Calculated properties

Task: estimate the HSE06 result for the (11-20) surface of magnesium mercury zinc telluride (MgHgZn2Te4) [P3m1, No. 156] (slab thickness = 6.6 Å).
Answer: electron affinity χ 3.3 eV

Q: What does r²SCAN give for a neutral As vacancy (site 2 of 3) in GaAl6P4As3 [R3m] (42-atom cell) (remark: doubtful)?
A: The net spin magnetic moment per cell is 1 μB.

Q: What does HSE06 give for a slab cut parallel to the (110) plane of Co-Pt-Cu-Al compound CoPtCuAl5 (~8 Å thick, outermost Al replaced by Ni)?
A: The net magnetization is 0.3 Bohr magnetons per atom.

Q: What does HSEsol give for the La-Ni-Ga compound LaNiGa [P6_3/mmc, No. 194]?
A: The DOS near E_F (about ±0.2 eV) is 0.751 states/eV per atom.